compound, symmetry, case, theory, result
trigonal TiSn2S3Se3, P3m1, +1.6% equibiaxial strain in (0001), PET-OMat-S+D3(BJ) (machine-learned potential), volume 23.2 Å³/atom
tetragonal RbAgSe, I4/mmm, -, GGA-PBE, calculated smallest direct gap 1.799 eV